DFT results

## amorphous phase of In-Ga-Zn-O with 1:2:1 cation stoichiometry, 21 O atoms (those within 4 Å of the defect) at an O vacancy with one H 3.3 Å away (charge -1; as H on metal; the missing O was bonded to 2 Ga and 1 Zn; the metals nearest to the vacant site are In at 1.5 Å, Ga at 1.8 Å, Zn at 2.1 Å, In at 3.2 Å and Ga at 3.3 Å)
r²SCAN results
remark: not checked against measurements; a learned potential made the glass; metals trap two of the electrons, and in HSE06 such forms are almost never as stable as charge +1; without the cell's charged background, about 0.2 eV higher per unit of positive charge
mean initial-state ΔEB(O 1s) relative to the same atoms with no defect: -0.20 eV

## amorphous phase of In-Ga-Zn-O with 3:2:1 cation stoichiometry, 11 O atoms (those within 4 Å of the defect) at an O vacancy (charge +2; the missing O was bonded to 4 In; nearest metals In at 2.2 Å, In at 2.4 Å, In at 2.5 Å, In at 2.5 Å and In at 3.0 Å)
r²SCAN results
remark: not checked against measurements; a learned potential made the glass; without the cell's charged background, about 0.2 eV higher per unit of positive charge
mean initial-state ΔEB(O 1s) relative to the same atoms with no defect: 0.27 eV

## amorphous phase of In-Ga-Zn-O with 5:1:6 cation stoichiometry, 15 O atoms (those within 4 Å of the defect) at an O vacancy with one H 2.5 Å away (charge -1; as H on metal; the missing O was bonded to 3 In; the metals nearest to the vacant site are In at 1.9 Å, In at 2.2 Å, In at 2.4 Å, In at 2.5 Å and Ga at 3.6 Å)
r²SCAN results
remark: not checked against measurements; a learned potential made the glass; it may ionize in a larger cell; metals trap two of the electrons, and in HSE06 such forms are almost never as stable as charge +1; includes a lasting rearrangement of the glass; without the cell's charged background, about 0.2 eV higher per unit of positive charge
mean initial-state ΔEB(O 1s) relative to the same atoms with no defect: 0.02 eV

## amorphous Ga-Zn oxide (Ga:Zn = 2:1), 11 non-hydroxyl O atoms (those within 4 Å of the defect) at interstitial H (charge -1; as a hydroxyl; nearest metals Ga at 2.4 Å, Zn at 2.7 Å, Ga at 2.7 Å, Ga at 3.0 Å and Zn at 3.1 Å)
r²SCAN results
remark: not checked against measurements; a learned potential made the glass; metals trap two of the electrons; without the cell's charged background, about 0.2 eV higher per unit of positive charge
mean initial-state ΔEB(O 1s) relative to the same atoms with no defect: -0.12 eV

## amorphous In-Zn oxide (In:Zn = 5:1), 13 O atoms (those within 4 Å of the defect) at an O vacancy (charge +2; the missing O was bonded to 2 In and 2 Zn; nearest metals Zn at 2.3 Å, In at 2.4 Å, In at 2.4 Å, Zn at 2.7 Å and In at 3.8 Å)
r²SCAN results
remark: not checked against measurements; a learned potential made the glass; without the cell's charged background, about 0.2 eV higher per unit of positive charge
mean initial-state ΔEB(O 1s) relative to the same atoms with no defect: 0.34 eV

## a-InZnO (In:Zn = 1:3), 12 O atoms (those within 4 Å of the defect) at an O vacancy (charge 0; the missing O was bonded to 2 In and 2 Zn; nearest metals In at 1.5 Å, In at 2.0 Å, Zn at 2.5 Å, Zn at 2.9 Å and Zn at 3.0 Å)
r²SCAN results
remark: not checked against measurements; a learned potential made the glass; includes a lasting rearrangement of the glass
mean initial-state ΔEB(O 1s) relative to the same atoms with no defect: 0.08 eV

## a-InGaO (In:Ga = 2:1), 11 O atoms (those within 4 Å of the defect) at interstitial H (charge -1; as H on metal; nearest metals Ga at 1.7 Å, In at 1.9 Å, In at 2.9 Å, In at 3.2 Å and Ga at 3.6 Å)
r²SCAN results
remark: not checked against measurements; a learned potential made the glass; usually not the lowest form at this charge; without the cell's charged background, about 0.2 eV higher per unit of positive charge
mean initial-state ΔEB(O 1s) relative to the same atoms with no defect: -0.07 eV

## amorphous phase of In-Ga-Zn-O with 2:1:2 cation stoichiometry, 91 O atoms, defect-free, melt-quenched sample 7
r²SCAN results
remark: not checked against measurements; a learned potential made the glass
average initial-state O 1s binding energy shift of the 6 atoms bonded to 3 In and 1 Zn, relative to the average over all O atoms: 0.06 eV
initial-state ⟨ΔEB⟩ for O 1s (8 sites coordinated by 1 In, 1 Ga and 1 Zn, relative to ⟨EB⟩ of all O sites): -0.18 eV
initial-state ⟨ΔEB⟩ for O 1s (12 sites coordinated by 1 In, 1 Ga and 2 Zn, relative to ⟨EB⟩ of all O sites): 0.27 eV
average initial-state O 1s binding energy shift of the 5 atoms bonded to 1 In and 2 Zn, relative to the average over all O atoms: -0.30 eV
average initial-state O 1s binding energy shift of the 8 atoms bonded to 1 In and 3 Zn, relative to the average over all O atoms: -0.02 eV

## amorphous phase of In-Ga-Zn-O with 2:1:3 cation stoichiometry, 13 O atoms (those within 4 Å of the defect) at an O vacancy holding one H (charge +1; as H on metal; the missing O was bonded to 1 In, 1 Ga and 2 Zn; nearest metals Zn at 1.8 Å, Zn at 1.9 Å, In at 2.2 Å, Ga at 2.3 Å and Zn at 3.4 Å)
r²SCAN results
remark: not checked against measurements; a learned potential made the glass; without the cell's charged background, about 0.2 eV higher per unit of positive charge
mean initial-state ΔEB(O 1s) relative to the same atoms with no defect: 0.24 eV